Calculations on Si_i in alpha-quartz SiO2 in P3221 (total magnetic moment 0 μB for q = +4 and 1 μB for q = +3, metastable configuration at q = +3) with r2SCAN (remark: one charge is never the lowest (negative U); an unsure charge correction; one vibration describes it poorly; such values missed their lab check) yield a dimensionless Huang–Rhys coupling constant S for the defect relaxing in charge state +4 from its charge +3 geometry of 81, an effective phonon energy at charge +4, +4/+3 configuration coordinate of 38 meV and an effective phonon energy at charge +3, +4/+3 configuration coordinate of 22 meV.

Calculations on V_Hf in ferroelectric orthorhombic HfO2 (total magnetic moment 0 μB for q = -2 and 1 μB for q = -3, metastable configuration at q = -2) with DD-r2SCAN (remark: a lower electronic state was found; one charge is never the lowest (negative U); one vibration describes it poorly; such values missed their lab check) yield a dimensionless Huang–Rhys coupling constant S for the defect relaxing in charge state -2 from its charge -3 geometry of 61, an effective phonon energy at charge -2, -2/-3 configuration coordinate of 35 meV, a dimensionless Huang–Rhys coupling constant S for the defect relaxing in charge state -3 from its charge -2 geometry of 190 and an effective phonon energy at charge -3, -2/-3 configuration coordinate of 24 meV.